DFT results

At the DFT-r2SCAN level, ordered Ba0.75Sr0.25O(210) surface [No. 221] shows a specific surface energy of 0.63 J/m2.
At the r²SCAN+rVV10 level, the (130) surface of CaAuIn2 [Cmcm] shows a specific surface energy of 0.96 J/m2.
According to DFT-r2SCAN, LaCuGa2(001) surface [No. 65] has a specific surface energy of 1.17 J/m2.
At the DFT-PBEsol level, brownmillerite Sr2In2O5(110) surface [No. 46] shows a specific surface energy of 1.15 J/m2.
At the DFT-r2SCAN level, the (010) surface of MgZnO2 [Pna21] shows a specific surface energy of 1.35 J/m2.
According to DFT-r2SCAN, Pd3Bi2S2(110) surface [No. 199] has a specific surface energy of 0.59 J/m2.
According to r²SCAN+rVV10, CaGa(150) surface [No. 63] has a specific surface energy of 0.86 J/m2.
According to DFT-r2SCAN, the (102) surface of Ca3PtZn2 [Pnma] has a specific surface energy of 0.66 J/m2.
At the DFT-r2SCAN level, CuSb(11-22) surface [No. 194] shows a specific surface energy of 0.64 J/m2.
At the DFT-r2SCAN level, Sr2Zn3O5(010) surface [No. 71] shows a specific surface energy of 0.85 J/m2.
At the DFT-r2SCAN level, ZnAlSbTe(11-22) surface [No. 156] shows a specific surface energy of 0.57 J/m2.
According to DFT-r2SCAN, the (100) surface of pseudocubic Si3P4 [P-43m] has a specific surface energy of 0.77 J/m2.